| Compound | Symmetry | Functional | Remark | Formation energy per atom [eV atom⁻¹] |
|---|---|---|---|---|
| Bi2OSF2 | Pmc21 | DFT-LDA | doubtful: it includes the strain energy of another functional's geometry | -1.56 |